formula; case; functional; remark; result
La on Hf's site in a stack of amorphous HfO2 between Pt(111) electrodes; 8.9 Å from the electrode's outer plane at interface 2, in the amorphous HfO2, at a site bonded to 7 O, 9.9×10¹³ per cm²; DFT-HSE06; "one site in one model; run without spin"; "number of electrons the electrode gains from the defect, from Bader analysis -0.42; d(La–O), shortest bond of the La atom 2.35 Å; Q_Bader(La) 2.26 e"
O interstitial in an electrode/dielectric/electrode stack of amorphous Al₂O₃ between TiN(001); 2.0 Å from the outermost electrode layer at interface 2, areal density 8.6×10¹³ cm⁻²; LAK; one site in one model; "number of electrons the electrode gains from the defect, from Bader analysis -1.26; Q_Bader(O) -1.52 e"
Al_Hf in the Mo(110)/m-HfO₂(010)/Mo(110) stack; 2.9 angstrom from the electrode's outer atomic plane at interface no. 1, bonding partners 1 Mo and 5 O, 9.4×10¹³ per square centimetre; DFT-PBEsol; "one site in one model; includes another atom's leaving its site"; "number of electrons the electrode gains from the defect, from Bader analysis -0.41; Q_Bader(Al) 2.52 e"
interstitial O in a stack of amorphous SiO₂ between Mo(110) electrodes with 1.8 more O per nm²; 1.4 Å from the outermost electrode layer at interface 2, areal density 8.9×10¹³ cm⁻²; DFT-r2SCAN; one site in one model; "number of electrons the electrode gains from the defect, from Bader analysis 0.21; d(O–Si), shortest bond of the O atom 1.62 Å; Q_Bader(O) -1.51 e"
F substituting for O in a stack of amorphous HfO₂ sandwiched between TiN(111) electrodes, with 5.2 nm⁻² of excess O; 1.9 angstrom from the electrode's outer atomic plane at interface no. 1, bonding partners 1 Hf and 3 Ti, 8.6×10¹³ per square centimetre; DFT-r2SCAN; "one site in one model; the defect moves or rebonds away from this site; unstable Bader basins"; "number of electrons the electrode gains from the defect, from Bader analysis 0.17; Q_Bader(F) -0.84 e"
Cl interstitial in a metal–insulator–metal stack of amorphous Al₂O₃ with Mo(110) electrodes; 2.6 Å from the outermost electrode layer at interface 1, areal density 8.9×10¹³ cm⁻²; DFT-r2SCAN; one site in one model; "number of electrons the electrode gains from the defect, from Bader analysis -0.48; d(Cl–Al), shortest bond of the Cl atom 2.34 Å; Q_Bader(Cl) -0.78 e"
Al on Hf's site in a stack of monoclinic HfO2(001) between TaC(001) electrodes; 2.2 Å from the electrode's outer plane at interface 1, at a site bonded to 1 C + 5 O, 7.5×10¹³ per cm²; DFT-r2SCAN; one site in one model; "number of electrons the electrode gains from the defect, from Bader analysis -0.23; d(Al–O), shortest bond of the Al atom 1.81 Å; Q_Bader(Al) 2.55 e"
oxygen vacancy in Ru(0001)/a-Al₂O₃/Ru(0001) stack; in a-Al₂O₃, 7.5 Å from the outermost atomic plane of the electrode at interface 2, coordinated by 3 Al, 10.5×10¹³ cm⁻²; LAK; one site in one model; number of electrons the electrode gains from the defect, from Bader analysis 1.58
F on O's site in a stack of orthorhombic Hf0.5Zr0.5O2 between TiN(111) electrodes; 1.1 Å from the electrode's outer plane at interface 1, at a site bonded to 3 Ti + 1 Zr, 6.3×10¹³ per cm²; DFT-r2SCAN; "one site in one model; includes another atom's leaving its site"; "number of electrons the electrode gains from the defect, from Bader analysis 1.18; d(F–Zr), shortest bond of the F atom 2.15 Å; Q_Bader(F) -0.84 e"
H on O's site in a stack of amorphous HfO2 and amorphous SiO2 between TiN(001) electrodes with 1.7 more O per nm²; interface 1 (electrode/a-HfO₂), 2.1 Å from the electrode's outer plane, site bound to 2 Hf + 1 Ti, 8.6×10¹³ /cm²; LAK; one site in one model; "number of electrons the electrode gains from the defect, from Bader analysis 0.49; Q_Bader(H) -0.68 e"
interstitial H in a stack of monoclinic HfO2(010) between W(110) electrodes; 2.0 Å from the electrode's outer plane at interface 1, 9.4×10¹³ per cm²; LAK; one site in one model; "number of electrons the electrode gains from the defect, from Bader analysis -0.47; Q_Bader(H) -0.66 e"
H interstitial in an amorphous ZrO₂ stack sandwiched between TiN(001) electrodes, with 5.2 more O atoms per nm²; 2.0 Å from the outermost electrode layer at interface 1, areal density 8.6×10¹³ cm⁻²; DFT-PBEsol; one site in one model; "number of electrons the electrode gains from the defect, from Bader analysis 0.32; Q_Bader(H) 0.59 e"
O vacancy (V_O) in an MIM stack of amorphous Al₂O₃ with TaN(001) electrodes, 4.8 more O atoms/nm²; in a-Al₂O₃, 3.7 Å from the outermost atomic plane of the electrode at interface 2, coordinated by 3 Al, 8.0×10¹³ cm⁻²; LAK; one site in one model; number of electrons the electrode gains from the defect, from Bader analysis 1.00
Ti in place of Si in the a-SiO₂ stack between Ru(0001) electrodes, with an added 1.1 O/nm²; z = 2.6 Å from the electrode's outer plane, interface 1, 4 O coordination, 10.5×10¹³ cm⁻²; DFT-PBEsol; one site in one model; "number of electrons the electrode gains from the defect, from Bader analysis 0.00; Q_Bader(Ti) 2.13 e"
N substituting for O in a stack of amorphous HfO₂ sandwiched between TaN(001) electrodes, with 4.8 nm⁻² of excess O; 2.1 angstrom from the electrode's outer atomic plane at interface no. 1, bonding partners 2 Hf and 1 Ta, 8.0×10¹³ per square centimetre; DFT-r2SCAN; one site in one model; "number of electrons the electrode gains from the defect, from Bader analysis -0.31; d(N–Ta), shortest bond of the N atom 1.85 Å; Q_Bader(N) -1.57 e"
interstitial O in a stack of amorphous Al2O3 between W(110) electrodes with 6.2 more O per nm²; 1.4 Å from the electrode's outer plane at interface 1, 8.8×10¹³ per cm²; LAK; "one site in one model; unstable Bader basins"; "number of electrons the electrode gains from the defect, from Bader analysis -1.09; Q_Bader(O) -1.28 e"
N on O's site in a stack of amorphous HfO2 between Ti3AlC(001) electrodes; 1.6 Å from the electrode's outer plane at interface 1, at a site bonded to 1 Al + 2 Hf, 7.2×10¹³ per cm²; DFT-PBEsol; one site in one model; "number of electrons the electrode gains from the defect, from Bader analysis -0.36; Q_Bader(N) -1.90 e"
N substituting for O in a stack of amorphous Ta₂O₅ sandwiched between TiN(001) electrodes, with 5.2 nm⁻² of excess O; 2.0 angstrom from the electrode's outer atomic plane at interface no. 1, bonding partners 1 Ta and 1 Ti, 8.6×10¹³ per square centimetre; DFT-HSE06; one site in one model; "number of electrons the electrode gains from the defect, from Bader analysis -0.21; Q_Bader(N) -1.34 e"
Cl on O's site in a stack of orthorhombic Hf0.5Zr0.5O2 between W(001) electrodes with 6.0 more O per nm²; 1.5 angstrom from the electrode's outer atomic plane at interface no. 1, bonding partners 1 W and 2 Zr, 7.5×10¹³ per square centimetre; LAK; "one site in one model; the defect moves or rebonds away from this site"; "number of electrons the electrode gains from the defect, from Bader analysis 0.45; Q_Bader(Cl) -0.75 e"
interstitial B in a stack of amorphous HfO2 between Ru(0001) electrodes; 1.5 Å from the electrode's outer plane at interface 1, 10.5×10¹³ per cm²; DFT-PBEsol; one site in one model; "number of electrons the electrode gains from the defect, from Bader analysis 0.25; Q_Bader(B) 0.64 e"
interstitial O in a stack with an a-SiO₂ dielectric, TaN(001) top and bottom electrodes and 4.0 extra O per nm²; 2.0 Å from the outermost electrode layer at interface 1, areal density 8.0×10¹³ cm⁻²; DFT-r2SCAN; one site in one model; "number of electrons the electrode gains from the defect, from Bader analysis -0.97; d(O–Si), shortest bond of the O atom 1.63 Å; Q_Bader(O) -1.41 e"
C substituting for O in a stack of amorphous SiO₂ sandwiched between TiN(001) electrodes, with 1.7 nm⁻² of excess O; 2.7 angstrom from the electrode's outer atomic plane at interface no. 1, bonding partners 2 Si and 1 Ti, 8.6×10¹³ per square centimetre; DFT-PBEsol; "one site in one model; the defect moves or rebonds away from this site; includes another atom's leaving its site"; "number of electrons the electrode gains from the defect, from Bader analysis -0.90; Q_Bader(C) -2.66 e"